Computed values

Ba2BiTaO6 (C2/m), +1.5% uniaxial strain along [001] | DFT (r2SCAN) | lowest photon energy hν with α ≥ 10 μm⁻¹: 3.655 eV | R(589 nm): 16.79 % | refractive index at 589 nm: 2.389 | k (589 nm): 0.000 | refractive index at 193 nm: 1.889 | k (193 nm): 1.516
alpha-stannous selenide | hybrid DFT (HSE06) | lowest photon energy hν with α ≥ 10 μm⁻¹: 1.779 eV | R(589 nm): 46.05 % | refractive index at 589 nm: 4.979 | k (589 nm): 1.079 | refractive index at 193 nm: 1.218 | k (193 nm): 2.486 [measured: refractive index 3.9 (orthorhombic distorted rock salt, 300 K)]
rhombohedral O1 Si1 Y1 (R-3m, rhombohedral) | DFT (r2SCAN) | lowest photon energy hν with α ≥ 10 μm⁻¹: 2.006 eV | R(589 nm): 34.24 % | refractive index at 589 nm: 3.730 | k (589 nm): 0.562 | refractive index at 193 nm: 1.772 | k (193 nm): 1.606
tetragonal Se2 Te1 Zn3 (I-4m2, tetragonal), +3% uniaxial strain along [100], other dimensions held | DFT-PBEsol | lowest photon energy hν with α ≥ 10 μm⁻¹: 2.409 eV | R(589 nm): 28.54 % | refractive index at 589 nm: 3.267 | k (589 nm): 0.283 | refractive index at 193 nm: 1.801 | k (193 nm): 2.215
tetragonal Cl5 Li2 Tl1 (I4mm, tetragonal) | B3PW91 | lowest photon energy hν with α ≥ 10 μm⁻¹: 4.521 eV | R(589 nm): 5.016 % | refractive index at 589 nm: 1.577 | k (589 nm): 0.000 | refractive index at 193 nm: 1.745 | k (193 nm): 0.344
triclinic Ba1 O12 Sc2 Te4 (P-1, triclinic), -3.6% uniaxial strain along [100] | LAK | lowest photon energy hν with α ≥ 10 μm⁻¹: 4.432 eV | R(589 nm): 11.10 % | refractive index at 589 nm: 1.999 | k (589 nm): 0.000 | refractive index at 193 nm: 2.340 | k (193 nm): 1.122
monoclinic bismuth selenide chloride (P21/m, monoclinic) | rev-vdW-DF2 | lowest photon energy hν with α ≥ 10 μm⁻¹: 2.372 eV | R(589 nm): 34.11 % | refractive index at 589 nm: 3.797 | k (589 nm): 0.194 | refractive index at 193 nm: 0.664 | k (193 nm): 1.325
Al2SeSCl2 (Pm) | TASK | lowest photon energy hν with α ≥ 10 μm⁻¹: 6.240 eV | R(589 nm): 8.929 % | refractive index at 589 nm: 1.852 | k (589 nm): 0.000 | refractive index at 193 nm: 2.545 | k (193 nm): 0.181
rhombohedral F1 H6 N1 Si1 (R3m, rhombohedral) | r2SCAN-L | lowest photon energy hν with α ≥ 10 μm⁻¹: 6.737 eV | R(589 nm): 4.859 % | refractive index at 589 nm: 1.566 | k (589 nm): 0.000 | refractive index at 193 nm: 1.953 | k (193 nm): 0.097
triclinic ordered Ir2Te1.25S1.75 (P1, triclinic), +1.2% biaxial strain in the (001) plane | PBE0-1/3 | lowest photon energy hν with α ≥ 10 μm⁻¹: 2.220 eV | R(589 nm): 42.37 % | refractive index at 589 nm: 4.716 | k (589 nm): 0.251 | refractive index at 193 nm: 2.052 | k (193 nm): 2.349
C3H3BrO2 (Cmc21), at 1 GPa | DD-r2SCANH | lowest photon energy hν with α ≥ 10 μm⁻¹: 5.553 eV | R(589 nm): 7.853 % | refractive index at 589 nm: 1.779 | k (589 nm): 0.000 | refractive index at 193 nm: 1.326 | k (193 nm): 0.952
BeHg3SeTe3 (Amm2), at 1 GPa | DFT (r2SCAN) | lowest photon energy hν with α ≥ 10 μm⁻¹: 1.771 eV | R(589 nm): 37.04 % | refractive index at 589 nm: 3.726 | k (589 nm): 1.156 | refractive index at 193 nm: 1.864 | k (193 nm): 2.054